Calculated properties

* H* on Cl-precovered, Al/Rh-terminated RhAl(110) (5.9 Cl/nm²), 1.01 nm² cell: RPBE//rev-vdW-DF2 (remark: the same calculation in rev-vdW-DF2 missed its lab check on clean surfaces) formation energy w.r.t. H$_{2}$ gas -0.17 eV, shift in adsorption energy vs. the clean surface (positive if weaker) 0.19 eV